Calculated properties

Calculations on CsRbSn2I6 (Pmc2_1) with r2SCAN yield a ΔHf of -1.04 eV/atom.